First-principles data

HSE06 predicts that F6 In1 Zn1(112̄0) surface (R3̄) (10.5 Å thin film) has a density of states within about 0.2 eV of the Fermi level of 0.488 states/eV per atom.

LDA predicts that a film with its surfaces parallel to the (101̄0) planes of Al1 Ca1 Pt1 (film thickness ~12 Å, plane indexed on the ordered lattice) (remark: doubtful) has a density of states within about 0.2 eV of the Fermi level of 0.456 states/eV per atom.